crystal; space group; expt.; method; result
Bi4Se5; P-3m1; -; r2SCAN+rVV10; "ρ_calc 7.69 g/cm3; formation energy ΔEcp relative to the most competing phases 4 meV per atom; cohesive energy (E_coh) 3.04 eV per atom; DOS at the Fermi level 0.03 per eV per atom"
zinc-blende gallium arsenide; F-43m; density = 5.32 g/cm³ (zincblende, 300 K), cohesive energy = 146 kcal/mol (ZnS type, atomization enthalpy at 298 K, thermochemical cycle); r²SCAN; "ρ_calc 5.28 g/cm3; formation energy ΔEcp relative to the most competing phases -454 meV per atom; cohesive energy (E_coh) 3.31 eV per atom"